[r²SCAN+SOC] Ba2IrPtGe in #129, neutral Ir vacancy (V_Ir), 30-atom cell, μ_i = μ_i(pure element): formation energy = 1.15 eV
[PET-OMat-S (machine-learned potential)] HfZrAsP(11-20) surface in #187, 5.5 Å slab: surface energy = 1.58 J/m2